ZnCdCl3Br in P3m1, trigonal was studied in PBEsol+D3(BJ) (remark: doubtful: it includes the strain energy of another functional's geometry), where its Cd2Cl3Br–Zn2Cl3Br mixing energy (P3m1 endmembers as reference) equals 19 meV atom⁻¹.